Calculated properties

Compound  Space group  Functional  Mean density of states in a window of roughly ±0.4 eV centred on EF [states/eV per atom]
InAu2Bi  Pmmn, No. 59  DFT (PBEsol)  0.381